Computed values

With HISS, we obtain for an O vacancy near the interface of orthorhombic Hf0.5Zr0.5O2(100) on amorphous SiO2 (1.9 Å into the amorphous SiO2 from interface 1, at a site bonded to 2 Si) (remark: one site in one model; shallow levels aren't counted; the defect moves or rebonds away from this site; a nearby site is lower; a lower state of another sort isn't counted) a favoured charge state with the Fermi level at the valence band edge of orthorhombic Hf₀.₅Zr₀.₅O₂ of 2 e and a favoured charge state with the Fermi level at the conduction band edge of orthorhombic Hf₀.₅Zr₀.₅O₂ of 0.00 e.
Calculations on Si3H8 adsorbed on amorphous Si₂N₂O surface model with NH₂, OH and NH groups at respective areal densities of 1.7, 3.4 and 3.4 nm⁻² (slab cell with a surface area of 1.18 nm²) with ωB97M-V//r2SCAN+rVV10 (remark: not checked against measurements; one patch of a glass that a learned potential made; the slab has a lower form) yield a molecular ΔE_ads (negative for binding) of -0.69 eV.
With rev-vdW-DF2, we obtain for the reaction Ru(chd)(CO)3* → Ru(chd)(CO)2* + CO* on Ru(10-15) (chd: 1,3-cyclohexadiene) (remark: it probably has a faster way to split) a stretched Ru-C bond length in the TS geometry (bond breaking) of 2.48 angstrom, a transition-state imaginary-mode wavenumber with immobile slab atoms, sign dropped of 187 cm⁻¹, a net adsorbate charge at the transition state from Bader analysis of -1.60 e and a ZPE correction to the forward barrier of -0.02 eV.
With r²SCAN, we obtain for C bound to the Al vacancy in NiAl [Pm3̄m] (remark: not checked against measurements; the lone vacancy reconstructs, with one Ni atom moved from its own site to a site of Al) a log₁₀(N_vac/N_host) for a trapped C fraction of 0.5 at T = 100 °C of -17.9, a log₁₀(N_vac/N_host) for a trapped C fraction of 0.5 at T = 400 °C of -9.9 and a log₁₀(N_vac/N_host) for a trapped C fraction of 0.5 at T = 800 °C of -6.3.
With ωB97M-V/C-PCM//B3LYP-D4, we obtain for the wet-etch step in which H₃PO₄ in water breaks the Y-O bond of the Y₂O₃ cluster model Y(OH)F(H₂O)-OY(OH)₂(H₂O) (3 extra explicit H2O, [etchant] = 1 M, incoming ligand coordinates to the metal first) (remark: this method missed its lab check; the vibrations don't confirm a saddle; includes the metal's uptake of water; the metal may hold too few waters; forms with a further bridge, which can be much lower, were left out) a ΔG(TS4) vs. separated reactants (Y–O cleavage, 25 °C) of -161.9 kJ/mol.
With r2SCAN with HSE06 band edges, we obtain for a Li substitutional on Ta in B-Ta₂O₅ (remark: the host's gap is unsure; the carriers probably lie mostly on the host's atoms) a (+2/+1) level relative to the valence band maximum of 0.80 eV, a (+2/+1) level's depth below the conduction band minimum of 3.94 eV, a (+1/0) level relative to the valence band maximum of 1.40 eV, a (+1/0) level's depth below the conduction band minimum of 3.34 eV, a (0/-1) level relative to the valence band maximum of 1.65 eV and a (0/-1) level's depth below the conduction band minimum of 3.10 eV.
With HSE, we obtain for a Ga substitutional on Si next to a N substitutional on O in quartz (SiO₂) [P3₂21] (charge +1, spin 1/2, about C1 symmetry, nucleus: Si with 4 O at 1.58 to 1.73 Å, 2.83 Å from the atom with the most spin) (remark: the isotropic part lacks core polarization) a weakest principal silicon-29 hyperfine coupling of 7.15 MHz, a ²⁹Si A-tensor principal component of second-largest magnitude of 8.28 MHz and a largest-magnitude principal value of the ²⁹Si hyperfine tensor of 9.14 MHz.
Calculations on a two-atom system of uncharged Na and S in free space (lowest state found, impact parameter b = 0, vs. Ecm) with scalar-relativistic Hartree-Fock (remark: not checked against measurements) yield a closest-approach distance at 1 eV of 1.857 angstrom, a closest-approach distance at 3 eV of 1.699 angstrom, a closest-approach distance at 10 eV of 1.429 angstrom, a closest-approach distance at 30 eV of 1.101 angstrom, a closest-approach distance at 100 eV of 0.802 angstrom and a closest-approach distance at 300 eV of 0.591 angstrom.
Calculations on the gas-phase reaction B(NEt2)3 + H2O → B(NEt2)2(OH) + HNEt2 with ωB97M(2)//PBE0-D3(BJ) (remark: not checked against measurements) yield an enthalpy change of the reaction at 298 K of -30.1 kJ/mol.
Calculations on the monoclinic β polymorph of Ga₂O₃ (C2/m) with O-site F doping (site fraction 5.56%, dopant density 3.2×10²¹/cm³) (periodically repeated neutral dopants, site with 3 Ga neighbors (1 tetrahedrally coordinated), r2SCAN lattice constants of the pristine host, site symmetry m, no SOC) with HSE06 on r2SCAN geometries (remark: not checked against measurements; another form is close in energy, and other methods may prefer it) yield an rms electron–impurity matrix element times supercell volume at momentum transfer 0.87 Å⁻¹, 1.74 eV from the band edge of 51 eV Å³.
With B3LYP-D4/C-PCM, we obtain for the fourth transition state in the aqueous cleavage of the Si-O bond of Si(OSiH3)F2-OSiH3 (a cluster model of SiO2) by HF (4 further explicit waters, etchant at 1 mol/L, associative path; at this point: Si-O breaks) a Si–O(leaving group) distance of 2.978 angstrom and a magnitude of the imaginary wavenumber of 51 cm⁻¹.
With B2GP-PLYP-D3(BJ)//ωB97X-D3(BJ), we obtain for the gas-phase dissociative ionization e⁻ + PH2(NEtMe) → PH2⁺ + NEtMe + 2 e⁻ (remark: not checked against measurements) a 0 K thermochemical limit for the reaction of 12.52 eV.
With ωB97X-D3(BJ), we obtain for the gas-phase protolysis Rh(C2H4)2Cp + HCOOH → Rh(C2H4)2(HCOO) + CpH a d(Rh-C) for the reacting bond of reactant 1 of 2.20 angstrom, a Mayer bond order of the reacting Rh-C bond in the first reactant of 1.83, a Hirshfeld atomic charge on rhodium in reactant 1 of 0.37 e, a second reactant's reacting H–O bond length of 0.97 angstrom and a Mayer bond order of the reacting H-O bond in the second reactant of 0.95.
Calculations on a gallium–nitrogen divacancy in wurtzite GaN (Q = +3, S = 3/2, point group ~Cs) with DD-PBE0 on HSE06 geometries (remark: a state with opposed spins is lower; the ground state is unsure) yield a spin population summed over all Ga atoms of -0.02 electrons and a spin population summed over all N atoms of 3.02 electrons.
Calculations on In on a lattice site next to the Fe interstitial in diamond cubic Si (charge +1, spin 2, about Cs symmetry, nucleus: Si with 4 Si at 2.36 Å, 5.93 Å from the atom with the most spin, mean of 2 alike) with DD-PBE0 on HSE06 geometries yield a local spin population from Voronoi analysis of 0.022 electrons.
Calculations on a Ga dangling bond with two Sb and one O back-bond near the Al₂O₃/Ga-terminated GaSb(001) interface (0.2 Å into the GaSb from interface 1, the upper cation-terminated (001) face of GaSb against Al2O3, total charge 0, reaction: Ga• + H2 → Ga-H + H) with LC-ωPBE + transition-state theory with a kT/h prefactor (remark: one path at one site in one model; the released atom ends up bonded, not free; the products have a lower arrangement; not checked against measurements) yield a log10 of the reverse-reaction rate per second with zero-point vibrational energy correction, 125 °C of -7.1 and a log10 of the reverse-reaction rate per second with zero-point vibrational energy correction, 400 °C of 1.3.